Simulation summary

According to hybrid DFT (HSE06), the (001) surface of WMo2Si6 [Fmmm] (6.8 Å film) has a computed E$_{gap}$ of 0.0 eV.

At the DFT (r2SCAN) level, a (110) film of TiRu2Si (about 15 Å thick, with Pb for the outermost Si) shows a computed E$_{gap}$ of 0.0 eV.

At the HISS level, a (11$\bar{2}$0)-oriented ordered In$_{0.75}$Ga$_{0.25}$P$_{0.25}$As$_{0.75}$ surface [P3m1] (d$_{slab}$ = 8.4 Å) shows a computed E$_{gap}$ of 2.2 eV.

At the DFT (r2SCAN) level, the (110) surface of Sc5MnCu4 [P4/mmm] (6.7 Å film) shows a computed E$_{gap}$ of 0.0 eV.

According to HSEsol, a (1 1 0)-oriented Sc$_3$Zr surface [P4/mmm] (d$_{slab}$ = 6.8 Å) has a computed E$_{gap}$ of 0.0 eV.

At the DD-r2SCANH level, K2Sr2STe2 [Immm] shows a computed E$_{gap}$ of 3.4 eV.

According to DFT (PBEsol), a (11$\bar{2}$0)-oriented Mg$_2$InN surface [P6$_3$/mmc] (d$_{slab}$ = 6.4 Å) has a computed E$_{gap}$ of 0.0 eV.

According to HISS, a (11-20) film of NiSnBi (about 8 Å thick (on the ordered crystal's own axes)) has a computed E$_{gap}$ of 0.0 eV.

At the DFT (PBEsol) level, a (1 0 0)-oriented Sr$_2$MnO$_3$F surface [P4/nmm] (d$_{slab}$ = 5.7 Å) (remark: not the ground state) shows a computed E$_{gap}$ of 0.0 eV.

According to r2SCAN+D3(BJ), ZrBr$_2$I$_2$ [C2/c] has a computed E$_{gap}$ of 2.4 eV.

At the hybrid DFT (HSE06) level, SrRhPdP$_2$ [I$\bar{4}$m2] shows a computed E$_{gap}$ of 0.0 eV.

At the DD-PBE0 level, Zr3Mn3Ir3SiGe2 [Imm2] shows a computed E$_{gap}$ of 0.8 eV.